Calculated properties

| Formula | Symmetry | System | Theory | Remark | Result |
|---|---|---|---|---|---|
| BeS | R3m | Be_i center | r2SCAN with HSE06 band edges | further charges may be stable | N_unpaired (q = +2) 0.00; N_unpaired (q = +1) 1; N_unpaired (q = 0) 0.00 |
| Na2HgO2 | I4/mmm | Cl_O center | r2SCAN with HSE06 band edges | - | N_unpaired (q = +1) 0.00; N_unpaired (q = 0) 1; N_unpaired (q = -1) 0.00 |
| SrS3 | Aea2 | P_S center, 4a site at (0, 0, 0.46) | r2SCAN+rVV10 with HSE06 band edges | - | N_unpaired (q = +1) 0.00; N_unpaired (q = 0) 1; N_unpaired (q = -1) 0.00 |
| CsSnSe3 | P-1 | N_Se center, crystallographic site 2i, (x, y, z) = (0.19, 0.62, 0.61) | r2SCAN+rVV10 with HSE06 band edges | - | N_unpaired (q = +2) 1; N_unpaired (q = +1) 0.00; N_unpaired (q = 0) 1; N_unpaired (q = -1) 0.00 |
| LiTaF6 | R-3 | S_F center | r2SCAN with HSE06 band edges | further charges may be stable | N_unpaired (q = +3) 0.00; N_unpaired (q = +1) 0.00; N_unpaired (q = 0) 1; N_unpaired (q = -1) 0.00 |
| Ca3Al2O6 | I4/mmm | Mg_Al center | r2SCAN with HSE06 band edges | further charges may be stable | N_unpaired (q = 0) 1; N_unpaired (q = -1) 0.00 |
| marcasite-type OsTe2 | - | F_Te center | r2SCAN with HSE06 band edges | further charges may be stable | N_unpaired (q = +1) 0.00; N_unpaired (q = 0) 1; N_unpaired (q = -1) 0.00 |
| RbMgAsI6 | P312 | I_i center | r2SCAN+rVV10 with HSE06 band edges | - | N_unpaired (q = +1) 0.00; N_unpaired (q = 0) 1; N_unpaired (q = -1) 0.00 |
| beta-NaGaO2 | - | O_i center | r2SCAN with HSE06 band edges | - | N_unpaired (q = +1) 1; N_unpaired (q = 0) 0.00; N_unpaired (q = -1) 1; N_unpaired (q = -2) 0.00 |
| W2O3(PO4)2 | Pnma | H_i center | r2SCAN with HSE06 band edges | further charges may be stable | N_unpaired (q = +1) 0.00; N_unpaired (q = 0) 1 |
| Cd2SeS | P-4m2 | S on Cd's site | r2SCAN+rVV10 with HSE06 band edges | - | N_unpaired (q = +2) 0.00; N_unpaired (q = +1) 1; N_unpaired (q = 0) 0.00; N_unpaired (q = -1) 1; N_unpaired (q = -2) 0.00 |
| SrSc2O4 | Pnma | Sc on Sr's site | r2SCAN with HSE06 band edges | further charges may be stable | N_unpaired (q = +1) 0.00; N_unpaired (q = 0) 1 |
| K3MnCrO8 | R3m | H_i center | r2SCAN with HSE06 band edges | further charges may be stable; Its formation energy is below zero at every Fermi level, so either the crystal takes up this defect in bulk, or a competing phase that would limit it isn't listed | N_unpaired (q = +1) 0.00; N_unpaired (q = 0) 1 |
| Nb2P4O15 | P2_1 | O_i center | r2SCAN with HSE06 band edges | further charges may be stable | N_unpaired (q = +3) 1; N_unpaired (q = +1) 1; N_unpaired (q = 0) 0.00; N_unpaired (q = -2) 0.00 |
| TlLaGeSe4 | Pbca | Mg_La center | r2SCAN+rVV10 with HSE06 band edges | - | N_unpaired (q = +1) 0.00; N_unpaired (q = 0) 1; N_unpaired (q = -1) 0.00 |
| BaWO4-II | - | W_i center | r2SCAN with HSE06 band edges | - | N_unpaired (q = +6) 0.00; N_unpaired (q = +5) 1; N_unpaired (q = +4) 0.00; N_unpaired (q = +3) 1; N_unpaired (q = +1) 1; N_unpaired (q = 0) 2 |